DFT results

Within r²SCAN, the (010) face of α-C2SH (Ca₂SiO₅H₂) (top layer CaO₂, then CaO, from the bulk band edges) is found to have a VBM depth below vacuum of 6.2 eV.
Within HSE, spinel In₂MgO₄(110) (top layer a half layer of InO₂, then MgInO₂, from the bulk band edges) is found to have a VBM depth below vacuum of 7.6 eV.
The (11-1) surface of BaAuSbTe3 (P21/m) (ending in 2 Te over Au, from the bulk band edges) was studied in r²SCAN+rVV10, where its VBM depth below vacuum equals 4.6 eV.
The (001) surface of AgAlP2S6 (C2) (ending in 3 S over P, from the bulk band edges) was studied in r²SCAN+rVV10, where its VBM depth below vacuum equals 6.0 eV.
Within HSE, ZnY₆Ge₂S₁₄(101̄0) (P3) (top layer S, then S and Y, from the bulk band edges) is found to have a VBM depth below vacuum of 6.6 eV.
The (31-1) surface of Sr2Cu2ZrSe5 (C2/m) (ending in Cu over SrSe, from the bulk band edges) was studied in r²SCAN, where its VBM depth below vacuum equals 4.0 eV.
Within HSE, paraelectric hexagonal MnYO₃(101̄1) (top layer a half layer of Y, then 2 O, from the bulk band edges) is found to have a VBM depth below vacuum of 4.6 eV.
RhPtCa₂O₆(101) (C2/m) (top layer 2 O, then O, from the bulk band edges) was studied in r²SCAN, where its VBM depth below vacuum equals 5.6 eV.
The (0001) surface of Ca3As2 (P-3m1) (ending in Ca over As, from the bulk band edges) was studied in HSE, where its VBM depth below vacuum equals 3.0 eV.
Within HSE, Zn₂La₂SbAsO₂(102) (P4mm) (top layer Zn, then O and As, from the bulk band edges) is found to have a VBM depth below vacuum of 4.0 eV.
Within r²SCAN, NbSr₃NaO₆(011̄2) (R3̄c) (top layer a half layer of NaSr, then O, from the bulk band edges) is found to have a VBM depth below vacuum of 3.2 eV.
Within r²SCAN, ordered Mg₀.₅Cd₀.₅O(101̄7) (R3̄m) (top layer a half layer of O, then Mg, from the bulk band edges) is found to have a VBM depth below vacuum of 5.8 eV.
monoclinic AgSCN(111̄) (top layer S, then AgC, from the bulk band edges) was studied in HSE, where its VBM depth below vacuum equals 6.2 eV.
chondrodite Mg₅Si₂O₈F₂(102̄) (top layer F, then Mg, from the bulk band edges) was studied in r²SCAN, where its VBM depth below vacuum equals 6.7 eV.
Within r²SCAN, barium tetragermanate-type BaSi₄O₉(101̄0) (P321) (top layer O, then SiO, from the bulk band edges) is found to have a VBM depth below vacuum of 8.2 eV.
calcite-type GaBO₃(101̄4) (top layer O, then GaBO, from the bulk band edges) was studied in HSE, where its VBM depth below vacuum equals 9.3 eV.